Calculated properties

Compound  Symmetry  Functional  Computed band gap [eV]
Cs2PdC2  P-3m1  HSE  2.6
cubic Al31InN32  P-43m, #215  HSE  4.5